Simulation summary

V2Co2SiGe (P-4m2, #115) was studied in HSE, where its ΔE_mix vs. F-43m VCoGe and F-43m VCoSi equals 1.374 meV/atom.